{"formula": "Nb2Rh2GaBi", "sg": "I-42d", "xc": "DFT-r2SCAN", "elastic stiffness constant C13 [GPa]": 123.9, "elastic stiffness constant C33 [GPa]": 233.9, "elastic stiffness constant C44 [GPa]": 68.63, "isotropic Poisson ratio (VRH)": 0.327, "longitudinal wave speed c_L in a polycrystal [km/s]": 5.043, "transverse sound velocity v_t of the polycrystalline aggregate [km/s]": 2.558}
{"formula": "Cd5Zn2Se2Te5", "sg": "R3m", "case": "+1.6% uniaxial strain along [0001]", "xc": "DFT-r2SCAN", "cell volume per atom [Å³ per atom]": 31.7}